formula & symmetry & case & method & result & experimental value \\
\hline
DyRu2Si2 & I4/mmm & (001) facet & r2SCAN meta-GGA & surface energy 1.63 J/m2 & - \\
Fe3Co & P4/mmm & double counting: fixed, kelvin: 600, wavelength: 250 & r2SCAN+DMFT at 600 K with a fixed double counting, paramagnetic, from the conductivity under 0.5 eV & plasma energy from the DMFT conductivity integrated up to 0.5 eV 5.46 eV & - \\
SrAu2GeSe4 & I222 & - & r2SCAN+rVV10 & shear modulus 10 GPa; modulus of elasticity in tension 27 GPa & - \\
Heusler Co2MnGa & Fm-3m & - & r2SCAN meta-GGA & magnetic moment 1.10 μB per atom & saturation moment per atom = 1.01 μB (L21, spontaneous magnetisation at 4.2 or 5 K) \\
Sc2Hf3Ge4 & P21/c & (100) facet & r2SCAN meta-GGA & WF 4.76 eV & - \\
Ca3Al2P4 & C2/c & - & r2SCAN meta-GGA & maximum directional lattice thermal conductivity at 300 K from the Boltzmann transport equation with r2SCAN 2.94 W m⁻¹ K⁻¹ & - \\
tetradymite-type Bi2Te2Se & - & temperature: 300, bands: hse06, carriers: holes, doping: 19 & strained cells' stresses (r2SCAN+D4) & longitudinal modulus used as AMSET input 50 GPa & - \\
Hf5VSi4 & P4/m & - & r2SCAN, with independent particles & 193 nm k value of the film 2.23; 193 nm refractive index (RI) of the film 2.08; thickness giving an optical density (OD) of 3 at a wavelength of 193 nm 47 nm & - \\